| formula | space group | system | functional | result | measured |
|---|---|---|---|---|---|
| ZrCoP | Pnma | (101) surface, no spin | DFT (PBEsol) | workfunction 3.40 eV | - |
| Sc5Ge4(100) surface | Pnma | - | DFT (r2SCAN) | specific surface energy 1.37 J m⁻² | - |
| Cu16YLa15O48 | Cm | - | r²SCAN+U | shear modulus μ 75 GPa; E-modulus 195 GPa | - |
| ScTaC2 | R-3m | - | the RPA on formation and cohesion (on r²SCAN's orbitals) | ACFDT-RPA formation energy -0.83 eV per atom; RPA atomization energy per atom 7.38 eV per atom | - |
| Sr3B2N4 | Pm-3m | - | DFT (r2SCAN) | hydrogenic donor binding energy 37.7 meV; hydrogenic donor radius 13.2 Å; static relative permittivity εr screening a point charge 14.4 | - |
| Ba5Al2Sb6 | Pbam | - | hybrid DFT (HSE06) | theoretical minimum direct energy gap 0.50 eV; theoretical energy gap including spin-orbit interaction 0.44 eV | - |
| Cu2Te | C2/m | - | r²SCAN+rVV10 | ΔHf -0.05 eV per atom | Cu2Te (hexagonal, P6/mmm): formation enthalpy -41.8 kJ/mol (298 K) |
| Ge2TeSe | R-3m | - | a search for surface states (r²SCAN) | theoretical energy depth to which empty surface states extend into the bandgap 0.08 eV; theoretical extension of filled surface states into the gap from the valence band edge 0.00 eV; theoretical combined extension of occupied and unoccupied surface states into the gap 0.08 eV | - |